Simulation summary

At the r2SCAN on r2SCAN+rVV10 geometries level, a surface Si atom (bonded to H and 3 Si; 0.5 Å below the adsorbate-free surface's top heavy atom) beside intact adsorbed SiHMe3 on bare Si(100), with buckled dimers (p(2×2)) (coverage 0.85 per nm²) shows a ground-state Bader charge of Si of -0.04 e and a final-state partial charge on Si from Bader analysis, including the charge of the core hole of -0.81 e.
According to r2SCAN on r2SCAN+rVV10 geometries, a surface Si atom (bonded to 3 O, and to C of the adsorbate; 2.3 Å below the adsorbate-free surface's top heavy atom) beside reacted CO (turned into C2H3O (with CH3 from the slab, on Si)) on α-cristobalite SiO₂(101) with a surface Si–CH₃ density of 4.9 nm⁻² (surface concentration Γ = 0.61 nm⁻²) (remark: other products may be lower) has a ground-state Bader charge of Si of 3.12 e and a final-state partial charge on Si from Bader analysis, including the charge of the core hole of 2.95 e.
According to r2SCAN on r2SCAN+rVV10 geometries, a Si atom (bonded to 3 C and N) of intact adsorbed SiMe3(NMe2) on clean NiSi(010) (Pnma setting, b the shortest axis) (surface concentration Γ = 0.89 nm⁻²) (remark: the thin slab distorts; the surface is metastable, as it has a lower form; the hole is probably overscreened in this small cell) has a final-state partial charge on Si from Bader analysis, including the charge of the core hole of 2.00 e and a gain in QTAIM electron population of the adsorbate due to the core hole (exaggerates the charge transfer) of 0.38.
According to r2SCAN on r2SCAN+rVV10 geometries, a Si atom (in C4H12NSi; bonded to 2 H and N, and to Co of the surface) of reacted SiH3(NEt2) (split into C4H12NSi (on Co and Si) and H (on Co and Si)) on clean CoSi₂(111) surface with Si–Co–Si trilayer termination (surface concentration Γ = 0.91 nm⁻²) (remark: other products may be lower) has a ground-state Bader charge of Si of 2.01 e, a final-state partial charge on Si from Bader analysis, including the charge of the core hole of 1.19 e and a gain in QTAIM electron population of the adsorbate due to the core hole (exaggerates the charge transfer) of 0.99.